Simulation summary

Within HSE06, Rh on Zr's site in monoclinic ZrO2 (P21/c) (charge -2, spin 1/2, about C1 symmetry, nucleus: Rh with 5 O at 2.02 to 2.19 Å, part of the defect and with the most spin) (remark: transition-metal guests' couplings missed their lab check; this charge is never the stable one; the orbital term is left out, and may be large) is found to have an isotropic ¹⁰³Rh hyperfine coupling a of 44.8 MHz and an axial ¹⁰³Rh hyperfine coupling b (A∥ = a + 2b) of -23.4 MHz.